Simulation summary

| formula | space group | system | theory | computed band gap [eV] |
|---|---|---|---|---|
| InGaAl2N4 | Cm | (010) slab, t_film = 6.5 Å | DFT (LDA) | 1.6 |
| LiIr3 | Imm2 | (100) surface, 6.7 Å film | optB88-vdW | 0.0 |
| Tl<sub>3</sub>SbS<sub>4</sub> | I-43m, #217 | - | WC | 1.3 |
| TaWMo | I4mm | (100) surface, 4.8 Å film | DFT (PBE) | 0.0 |